Crystal, Space group, Functional, Valence-band separation Ev1 − Ev2 [eV]
cubic double perovskite Sr2InSbO6, -, DFT-r2SCAN, 0.00
cubic Rb2PbHgF6, "Fm-3m, no. 225", DFT-r2SCAN, 1.49
rhombohedral RbGeBr3, "R3m, no. 160", r2SCAN+rVV10, 2.32
RbPdIO6, P312, DFT-r2SCAN, 0.23
triclinic C26H31N3O6, "P1, no. 1", r2SCAN+rVV10, 0.21
tetragonal RbH2PO4, -, DFT-r2SCAN, 0.00
rhombohedral Li3Tl3CdCl8, "R-3m, no. 166", r2SCAN+rVV10, 0.33
rhombohedral TlLuTe2, "R-3m, no. 166", r2SCAN+rVV10, 0.90
ZnZrNb2O8, P2, DFT-r2SCAN, 0.16
hexagonal RaMnH9, "P6_3/mmc, no. 194", DFT-r2SCAN, 0.00
CsGeIBr2, P4/mmm, r2SCAN+rVV10, 1.79
orthorhombic Cu2SO4, "Fddd, no. 70", r2SCAN+rVV10, 0.00
monoclinic Rb2DyErSe4, "P2/m, no. 10", r2SCAN+rVV10, 0.00
triclinic CaCdP2O7, "P-1, no. 2", DFT-r2SCAN, 0.05
rhombohedral Ba3LaInO6, "R-3c, no. 167", DFT-r2SCAN, 0.02
K2ZnH4, Pnma, DFT-r2SCAN, 0.00
monoclinic Mg2Nb2O7, "C2/m, no. 12", DFT-r2SCAN, 0.35
monoclinic ordered LiSn0.5Ge0.5Se2, "Cm, no. 8", r2SCAN+rVV10, 0.36
rhombohedral Ag2PbHgBr6, "R3, no. 146", r2SCAN+rVV10, 0.00
orthorhombic Ba2HoInSe5, "Cmc2_1, no. 36", r2SCAN+rVV10, 0.01
Tl6PoO6, R-3, DFT-r2SCAN, 0.00
monoclinic Sr3Ce2ThN6, "C2/m, no. 12", DFT-r2SCAN, 0.00
chalcopyrite AgInTe2, -, r2SCAN+rVV10, 0.03
triclinic AgSeS5, "P-1, no. 2", r2SCAN+rVV10, 0.20